Calculated properties

r2SCAN gives La3Ni8Cu (R3m) a V/N of 15.1 Å³ per atom.

r2SCAN predicts that Hf2CoIrSb2 (Pm) has a V/N of 19.6 Å³ per atom.

r2SCAN gives SrFeCuAs2 (I-4m2) a V/N of 19.9 Å³ per atom.

r2SCAN+rVV10 predicts that K3Pb2PaS6 (C2/m) has a V/N of 27.4 Å³ per atom.

r2SCAN gives Zr2Ir6B (P4/mmm) a V/N of 14.7 Å³ per atom.

r2SCAN gives Ba3ScZr2O9 (P-3m1) a V/N of 14.8 Å³ per atom.

r2SCAN+U gives Tl3FeF6 (P2_1/c) a V/N of 18.1 Å³ per atom.

r2SCAN+U predicts that CrZrVO6 (P4_2nm) has a V/N of 10.8 Å³ per atom.